Simulation summary

Task: estimate the RPBE//rev-vdW-DF2 result for SiF4(ads) → SiF3(ads) + F(ads) on the Ir(111) surface (remark: not checked against measurements).
Answer: reaction energy for separately adsorbed reactants and products 0.77 eV

Q: What does DFT-PBEsol give for CaPt2 [P6_3/mmc, no. 194] (r2SCAN-relaxed structure)?
A: The average Fermi velocity is 3.83 ×10⁵ m/s.